{"compound": "InGaAs₂", "system": "knocked-on indium atom, CuAu-ordered zinc blende, PKA bonded to 4 As, 144-atom supercell, 0 K, recoil along [-0.48 -0.73 1], 14° from the nearest bond direction, impact parameter 0.6 Å to the As atom 2.5 Å ahead, single trajectory at E_PKA = 10.9 eV", "method": "PBEsol on r2SCAN geometries", "remark": "not checked against measurements", "trajectory maximum of E_pot − E_pot(perfect crystal) [eV]": 7.77}
{"compound": "cubic GaSb", "space_group": "No. 216", "system": "knocked-on antimony atom, one 17.2 eV recoil event along [-0.08 -1 -0.75] in a 144-atom cell at 0 K, 4-fold coordinated by Ga, launched 33° from the vector to a bonded neighbour, initial line of flight passing 0.7 Å from the Sb atom 4.3 Å ahead", "method": "RPBE on r2SCAN geometries", "remark": "not checked against measurements", "trajectory maximum of E_pot − E_pot(perfect crystal) [eV]": 11.63}